DFT results

| crystal | symmetry | case | functional | remark | smallest-magnitude principal component of A(⁸⁹Y) [MHz] | intermediate-magnitude principal value of the ⁸⁹Y hyperfine tensor [MHz] | ⁸⁹Y HFC principal value (largest in magnitude) [MHz] |
|---|---|---|---|---|---|---|---|
| cubic yttria | Ia3̄, No. 206 | pair made of a substitutional Al impurity at the Y site and a substitutional N impurity at the O site, charge +2, spin 1/2, on the Y site with 6 O at a mean 2.28 Å, about C1 symmetry, nucleus: Y with 6 O at 2.19 to 2.54 Å, 3.47 Å from the atom with the most spin | HSE06 | the isotropic part lacks core polarization | -3.79 | -3.80 | -6.00 |